DFT results

r2SCAN predicts that a-HfO2 with a largely disordered AlZn overlayer, with 2 interfacial O atoms per nm² (remark: a learned potential made the glass) has a Φ_m,vac (separated metal slab) of 4.689 eV and an unrelaxed work of adhesion of 2.601 J m-2.
r2SCAN gives a-HfO2 with a Ni3Lu overlayer (remark: a learned potential made the glass) a Φ_m,vac (separated metal slab) of 3.386 eV and an unrelaxed work of adhesion of 3.011 J m-2.
r2SCAN predicts that crystalline ScTaC2 on amorphous Al2O3 with 2 O/nm² between them (remark: a learned potential made the glass) has a Φ_m,vac (separated metal slab) of 4.582 eV and an unrelaxed work of adhesion of 3.281 J m-2.
r2SCAN predicts that crystalline HfPb on amorphous ZrO2 (remark: a learned potential made the glass) has a Φ_m,vac (separated metal slab) of 3.773 eV and an unrelaxed work of adhesion of 2.964 J m-2.